DFT results

WC gives TaNbN2 in Cmc21 (remark: doubtful: it includes the strain energy of another functional's geometry) a heat of formation of -1.6 eV/atom. PBEsol predicts that Zr2Nb2CO3 in Cmmm has a heat of formation of -1.7 eV/atom.